Calculated properties

Cu3MgSc2 in #123 | r²SCAN (remark: 65% if the elements aren't told apart) | share of the equilibrium shape on its main form of face: 36 %
Re3VSc2 in #166 | r²SCAN (remark: 42% if the elements aren't told apart) | share of the equilibrium shape on its main form of face: 31 %
Ti4ScN5 in #87 | r²SCAN (remark: 100% if the elements aren't told apart) | share of the equilibrium shape on its main form of face: 66 %
Sn2Hf5 in #12 | r²SCAN (remark: 63% if the elements aren't told apart) | share of the equilibrium shape on its main form of face: 34 %
Rb3Se5 in #1 | r²SCAN+rVV10 | share of the equilibrium shape on its main form of face: 22 %
Ir5Nb3 in #38 | r²SCAN (remark: 33% if the elements aren't told apart) | share of the equilibrium shape on its main form of face: 22.6 %
TaTi5C3 in #12 | r²SCAN (remark: 69% if the elements aren't told apart) | share of the equilibrium shape on its main form of face: 50 %
Cu8Si in Cmcm | r²SCAN+rVV10 (remark: 39% if the elements aren't told apart) | share of the equilibrium shape on its main form of face: 24 %
UZr2N3 in C2/m | r²SCAN (remark: 100% if the elements aren't told apart) | share of the equilibrium shape on its main form of face: 66 %
BiLa5Te4 in #139 | r²SCAN+rVV10 (remark: 100% if the elements aren't told apart) | share of the equilibrium shape on its main form of face: 66 %
Sc5Sb4Te in Immm | r²SCAN+rVV10 (remark: 96% if the elements aren't told apart) | share of the equilibrium shape on its main form of face: 63 %
AlCu3Ti in #63 | r²SCAN (remark: 39% if the elements aren't told apart) | share of the equilibrium shape on its main form of face: 23 %
Rb2Se2O5 in #1 | r²SCAN+rVV10 (remark: with most of the surface rearranged) | share of the equilibrium shape on its main form of face: 27 %
Ti5HfC3 in #12 | r²SCAN (remark: 81% if the elements aren't told apart) | share of the equilibrium shape on its main form of face: 54 %
Pt5Cu in C2/m | r²SCAN (remark: 72% if the elements aren't told apart) | share of the equilibrium shape on its main form of face: 34 %
Nd5Sb4Te in #87 | r²SCAN+rVV10 (remark: 100% if the elements aren't told apart) | share of the equilibrium shape on its main form of face: 67 %